Simulation summary

Hf₂TiIrAu₂Al₃ [Amm2]; DFT-r2SCAN; maximum ρλ over the transport axes: 47.1 ×10⁻¹⁶ Ω m²
Ni₇Ga₃ [C2/m]; DFT-r2SCAN; maximum ρλ over the transport axes: 26.0 ×10⁻¹⁶ Ω m²